DFT results

* Ga3YN4 [P-43m], on the lattice of Ga3InN4: PBEsol Poisson's ratio (Hill average) 0.376, longitudinal speed of sound in a polycrystal 6.566 km/s, transverse speed of sound in a polycrystal 2.932 km/s, elastic Debye temperature 426.4 K
* AuBe5-type Ni₅Zr [F-43m, no. 216], under biaxial strain of +1.2% in the (111) plane: PBE (remark: doubtful) net magnetic moment 0.10 μB per atom
* As2Te3, sheet, +4.8% biaxial strain in its plane: PET-OMAD-S (machine-learned potential) energy relative to the unstrained cell 18.23 meV/atom, mean in-plane stress, positive in tension 1.361 N/m
* SnSSe [Cc, no. 9]: GW (G0W0 from LDA) theoretical smallest direct gap 2.434 eV